Calculated properties

Crystal; System; Method; Remark; d_min(W–W) [Å]; max. W-W bond distance [Å]; W–Ge(ads) bond length [Å]
clean (110) surface of tungsten; "surface W atom (bonded to 10 W, and to Ge of the adsorbate; 0.1 Å above the adsorbate-free surface's top heavy atom) beside reacted GeH4 (split into GeH (on W) and 3 × H (on W)), 0.88 nm⁻² coverage"; r²SCAN+rVV10; other products may be lower; 2.72; 3.19; 2.95